First-principles data

compound, space group, case, method, remark, result
Ga vacancy near the pseudomorphic Al0.25Ga0.75N/GaN(0001) interface, -, "interface 1: Ga-polar GaN(0001) against Al0.25Ga0.75N, site 1.0 Å into GaN with 4 N neighbours", HISS, one site in one model; a metastable level in HSE06; the defect moves or rebonds away from this site; a broken-symmetry spin state; the same calculation in HSE06 missed its lab check, Fermi level position above the GaN VBM where the stable charge state changes between +2 and +1 0.25 eV
zinc-blende InP, F-43m, "S on P's site next to a vacancy of In, in its lowest form at each charge", HSE06, the spin is unsure, "(0/-) CTL above the VBM 0.42 eV; pressure dependence of the (0/-1) level above E_V, d(E_T − E_V)/dP -43 meV/GPa; pressure coefficient of the energy separation from the (0/-1) level up to the CBM 132 meV/GPa"
CaF2, Fm-3m, "Ga migration by the interstitial mechanism, path: the lowest for long-range travel, charge +1", HSE06, a rival form or path lies close; not checked against measurements, "lowest principal component of the activation elastic dipole tensor, transition state minus the orientation average of the ground state (positive if the crystal expands) 1.1 eV; intermediate principal component of the activation elastic dipole, saddle point minus orientation-averaged ground state (positive if it expands the crystal) 6.7 eV; largest principal value of the saddle-point elastic dipole tensor relative to the orientationally averaged ground-state dipole tensor (positive for lattice expansion) 10.5 eV"
amorphous Ga-Zn oxide (Ga:Zn = 1:2), -, "O atom (bonded to 3 Ga; 2.64 Å from the defect) at an O vacancy holding one H (charge +1; as H on metal; the missing O was bonded to 1 Ga and 2 Zn; nearest metals Ga at 1.7 Å, Zn at 1.9 Å, Zn at 3.3 Å, Zn at 3.3 Å and Ga at 3.3 Å)", LAK on r2SCAN geometries, such values missed their lab check; a learned potential made the glass, electric quadrupole coupling constant C_Q of the O-17 nucleus 5.62 MHz
amorphous indium zinc oxide with an atomic In:Zn ratio of 1:3, -, "O atom (bonded to 1 In and 3 Zn; 3.05 Å from the defect) at an O vacancy (charge +2; the missing O was bonded to 1 In and 3 Zn; nearest metals Zn at 2.4 Å, In at 2.4 Å, Zn at 2.5 Å, Zn at 2.7 Å and Zn at 2.9 Å)", LAK on r2SCAN geometries, such values missed their lab check; a learned potential made the glass, electric quadrupole coupling constant C_Q of the O-17 nucleus 3.04 MHz
TaSi2, P6222, "free-standing 1.31 nm thick (0001) film, 6 atomic layers, 300 K, current along [11-20]", r2SCAN, not checked against measurements, ballistic conductance per unit width at E − E_F = -0.2 eV 10.2 G₀/nm; ballistic conductance per unit width at E − E_F = -0.1 eV 9.62 G₀/nm; ballistic conductance per unit width at E − E_F = +0.1 eV 9.35 G₀/nm; ballistic conductance per unit width at E − E_F = +0.2 eV 8.91 G₀/nm
isolated Mo adatom on Al(111) with 25% Pb in the top layer, -, -, r2SCAN+rVV10, "the adatom is metastable, as it's lower once it enters or rearranges the surface; functionals disagree on its spin; the added element's arrangement is assumed", energy change on exchange with a surface atom -2.820 eV
gas-phase abstraction Cu(P(CH3)3)(acac) + H → Cu(CH3C(O)CHC(CH2)O)(P(CH3)3) + H2, -, acac: acetylacetonate, r2SCAN-D4//ωB97X-D3(BJ), the same calculation in ωB97M-V missed its lab check on transition metals' reaction enthalpies, ΔH_rxn at 298 K -57.3 kJ mol⁻¹